MgCd2S3 [Cmc21, #36], (010) slab, thickness t = 10.6 Å / PBEsol / VBM depth below vacuum 6.16 eV
BaThSb2 [R-3m, #166], (11-20) slab, thickness t = 4.6 Å / HISS / VBM depth below vacuum 4.43 eV
HgNO3I [Pnma], sheet, 2 layers / HSE06+D3 / VBM depth below vacuum 7.70 eV
SrS2O6, ultrathin sheet / WC / VBM depth below vacuum 7.92 eV
Rb2SrSnTe4 [I-42m, #121], (001) slab, thickness t = 19.9 Å / r2SCAN / VBM depth below vacuum 5.40 eV
ordered Sn0.25Si0.75 [Imm2, #44], (010) slab, 6.6-Å-thick slab passivated with hydrogen / r2SCAN+rVV10 / VBM depth below vacuum 4.58 eV
Hg3SeTe2 [Imm2, #44], (010) slab, thickness t = 13.6 Å / LDA / VBM depth below vacuum 5.04 eV
CaF2 [Fm-3m], (311) surface, 9.8 Å film / PBEsol / VBM depth below vacuum 7.47 eV; vs experimental value: CaF2 (Fm-3m): ionisation energy 11.96 eV (printed as work function, counted from valence band top)
ZrTi2SiO8 [Cmmm], (100) surface, 9.5 Å film / N12 / VBM depth below vacuum 6.78 eV
avogadrite (KBF4), (100) slab, thickness t = 13.0 Å / rev-vdW-DF2 / VBM depth below vacuum 8.11 eV
V2Pt3S3Se7, sheet / r2SCAN (remark: doubtful) / VBM depth below vacuum 5.42 eV
ordered Ga0.2Al0.8N [Immm, #71], (001) slab, thickness t = 14.4 Å / TASK / VBM depth below vacuum 4.41 eV
HfS2Cl2 [C2/m, #12], ultrathin sheet, 1-layer-thick film / vdW-DF3-opt2 / VBM depth below vacuum 6.30 eV
SnSiGe2 [Pmc21], (010) surface, 14.2 Å film, hydrogen-capped / HSE06 / VBM depth below vacuum 4.47 eV
LaTaN2O [Pmc21, #26], (010) slab, thickness t = 11.3 Å / r2SCAN / VBM depth below vacuum 5.09 eV
Sb2Te5, V_{Te}^0 (3-fold site) in a sheet, 35-atom simulation cell / SOGGA / VBM depth below vacuum 4.68 eV
CsLiCdO2 [P-1], (010) surface, 5.6 Å film / PBEsol / VBM depth below vacuum 3.78 eV
Sr2Cu2CoO2S2 [I4/mmm, #139], (100) slab, thickness t = 5.7 Å / HSE12 (remark: doubtful) / VBM depth below vacuum 4.16 eV
InS, ultrathin sheet / PBEsol / VBM depth below vacuum 6.38 eV
ordered GeS0.5Se0.25Te0.25 [P21/m, #11], (010) slab, thickness t = 5.9 Å / WC / VBM depth below vacuum 4.77 eV
MgSnSi2O6 [R3], sheet, 3 layers / r2SCAN+D3(BJ) (remark: doubtful) / VBM depth below vacuum 2.78 eV
ScAl5N6 [P31m, #157], (10-10) slab, thickness t = 14.3 Å / optB86b-vdW / VBM depth below vacuum 6.05 eV
ordered Hg0.5Zn0.5Se [Pna21, #33], (100) slab, thickness t = 7.2 Å / HLE16 / VBM depth below vacuum 7.16 eV
3R-CuAlO2, (11-20) slab, thickness t = 8.5 Å / PBEsol / VBM depth below vacuum 4.69 eV
BaCo2F6 [P-31m, #162], (11-20) slab, thickness t = 5.3 Å / HSE06 / VBM depth below vacuum 7.05 eV
LiCaSb [Pnma, #62], (001) slab, thickness t = 8.2 Å / HSE06 / VBM depth below vacuum 3.13 eV
Ba2MgF6, film, in (100) orientation,, ca. 8 Å thick, in the ordered crystal's own setting, outermost F sites occupied by Br / N12 / VBM depth below vacuum 6.31 eV
GaAl3BAs5 [Imm2], (100) surface, 3.9 Å film / HSE12s / VBM depth below vacuum 5.75 eV
ordered In0.6Al0.4As0.8Sb0.2 [Imm2, #44], (010) slab, thickness t = 8.5 Å / r2SCAN+D3(BJ) / VBM depth below vacuum 4.89 eV
MgAgInSe3 [Cm, #8], (010) slab, thickness t = 8.5 Å / optB88-vdW / VBM depth below vacuum 5.87 eV
ordered WS1.4Se0.6 [Cm, #8], ultrathin sheet, 1-layer-thick film / r2SCAN+D3(BJ) (remark: doubtful) / VBM depth below vacuum 5.62 eV
Sr2Sn [Pnma, #62], (001) slab, thickness t = 10.0 Å / PBEsol / VBM depth below vacuum 2.63 eV